MACE-MPA-0 (machine-learned potential) gives the Ti-Ta-W compound TiTaW<sub>2</sub> [F-43m, No. 216] a lowest optical phonon frequency at Γ (imaginary shown as negative) of 143.5 cm-1.
PET-OMat-S (machine-learned potential) gives Cu<sub>Zn</sub> in Ti-Au-Zn compound TiAu<sub>3</sub>Zn<sub>2</sub> [P4/mmm, No. 123] (1 out of 8) a substitution energy E<sub>sub</sub> of 0.3 eV.
TM predicts that TiSn3S8 [C2/m] has a theoretical largest energy gap near the Fermi level of 0.210 eV and a theoretical gap between the highest occupied and lowest unoccupied levels of 0.210 eV.
GGA-PBEsol gives the scandium cadmium silicide Sc<sub>6</sub>Cd<sub>5</sub>Si [Cmmm, No. 65] a density of electronic states g(E) within roughly 0.4 eV on either side of the Fermi level of 0.830 states/eV per atom.
r²SCAN predicts that a (110) slab of calcium gold tin nitride Ca<sub>4</sub>AuSnN<sub>2</sub> [Amm2, No. 38] (film thickness 4.3 Å) has a density of electronic states g(E) within roughly 0.2 eV on either side of the Fermi level of 0.450 states/eV per atom.
r²SCAN gives a sheet of Ag2MoBr6 a vacuum work function of 6.4 eV.
PBEsol+SOC gives Eu<sub>Gd</sub> in gadolinium copper oxide GdCuO<sub>2</sub> [P6<sub>3</sub>/mmc, No. 194] (1 out of 8) (remark: doubtful) a total spin magnetic moment of the cell of 54.64 μB, a largest atomic spin magnetic moment of 6.718 μB and a max. abs. orbital moment on a single atom of 0.881 μB.
HSE predicts that the lithium silver lutetium telluride LiAgLu<sub>2</sub>Te<sub>4</sub> [P2/m, No. 10] has a theoretical energy gap of 1.4 eV.
GGA-PBEsol predicts that the Hf-Cu-Zn compound HfCu<sub>4</sub>Zn<sub>4</sub> [I4/mmm, No. 139] has a density of electronic states g(E) within roughly 0.4 eV on either side of the Fermi level of 0.342 states/eV per atom.
r²SCAN gives Zn<sub>Mg</sub> in Mg-Ti compound MgTi [P4/nmm, No. 129] (1 out of 18) a density of electronic states g(E) within roughly 0.4 eV on either side of the Fermi level of 0.609 states/eV per atom.
r2SCAN+rVV10 gives neutral V<sub>Co</sub> in Fe-Co compound Fe<sub>3</sub>Co [Cmmm, No. 65] (32-atom simulation cell) a density of electronic states g(E) within roughly 0.4 eV on either side of the Fermi level of 0.509 states/eV per atom, a spin polarisation in the vicinity of the Fermi level of -49.11 %, a total spin magnetic moment of the cell of 77.12 μB and a largest atomic spin magnetic moment of 2.978 μB.
GGA-PBEsol gives ZrFeNi2Pd2 [Imm2] a net magnetization of 0.6 Bohr magnetons per atom.
r2SCAN+SOC predicts that YSc4AlN6 [P2/m] has a theoretical largest energy gap near the Fermi level of 0.552 eV and a theoretical gap between the highest occupied and lowest unoccupied levels of 0.552 eV.
r²SCAN gives P substituting for Ge (site 3 of 6) in SnSi3CGe3 [Pm] (1 in 12) a unit-cell parameter a of 7.727 Å, a unit-cell edge length b of 3.820 Å, a lattice parameter c of 11.28 Å, an avg. dopant–NN distance (4 neighbors) of 2.408 Å and a ΔV<sub>atom</sub>/V<sub>atom</sub> of -0.805 %.
r²SCAN gives the (10-10) surface of MgScGa [P-62m] (18.1 Å film) a density of electronic states g(E) within roughly 0.2 eV on either side of the Fermi level of 0.491 states/eV per atom.
GGA-PBEsol predicts that Sc<sub>Nb</sub> in Zr-Nb-Au compound Zr<sub>4</sub>NbAu<sub>3</sub> [P4/mmm, No. 123] (1 out of 4) has a density of electronic states g(E) within roughly 0.4 eV on either side of the Fermi level of 1.148 states/eV per atom.
SCAN predicts that neutral Si<sub>Ni</sub> in strontium nickel silicide Sr<sub>2</sub>NiSi<sub>3</sub> [Pmm2, No. 25] (24-atom supercell, elemental reference states) (remark: doubtful: it includes the strain energy of another functional's geometry) has a formation enthalpy of 0.6 eV.
HSE gives a (110) slab of Hf-Mn-Rh compound Hf<sub>5</sub>MnRh<sub>4</sub> [P4/mmm, No. 123] (film thickness 9.0 Å) (remark: doubtful) a density of electronic states g(E) within roughly 0.2 eV on either side of the Fermi level of 0.375 states/eV per atom.
r²SCAN gives Tl<sub>Hg</sub> in magnesium mercury selenide Mg<sub>2</sub>HgSe<sub>3</sub> [Cc, No. 9] (1 out of 6) a substitution energy E<sub>sub</sub> of 0.4 eV.
r2SCAN-L predicts that the Cu-Al compound Cu<sub>8</sub>Al [I4/mmm, No. 139] (remark: doubtful: it includes the strain energy of another functional's geometry) has an E<sub>form</sub> of -0.1 eV/atom.
HSE predicts that the ordered Ga<sub>0.8</sub>Al<sub>0.2</sub>P<sub>0.6</sub>Sb<sub>0.4</sub>(010) surface [Cm, No. 8] (film thickness 4.0 Å) has an E<sub>vac</sub> − E<sub>VBM</sub> of 5.7 eV.
r2SCAN+SOC predicts that the Au-Sn-Bi compound Au<sub>2</sub>SnBi [Pmmn, No. 59] has a mean atomic volume of 24 Å3/atom.
PBEsol+D3 predicts that the ordered CaCu<sub>2</sub>Si<sub>0.5</sub>Ge<sub>0.5</sub>(10-10) surface [P-3m1, No. 164] (film thickness 7.1 Å) (remark: doubtful: it includes the strain energy of another functional's geometry) has a γ<sub>surf</sub> of 1.6 J/m2.
r²SCAN gives Ga<sub>3</sub>In<sub>4</sub>BP<sub>8</sub> [P2, No. 3] a theoretical largest energy gap near the Fermi level of 1.113 eV and a theoretical gap between the highest occupied and lowest unoccupied levels of 1.113 eV.